When ScIn3N4 (space group Pm-3m, no. 221) is calculated with PBE, the energy of mixing from InN and ScN in the Fm-3m structure is 60.56 meV/atom. We ran WC on Sc3InN4 (space group Pm-3m) (remark: doubtful: it includes the strain energy of another functional's geometry) and found that its energy of mixing from InN and ScN in the Fm-3m structure is 56.87 meV/atom.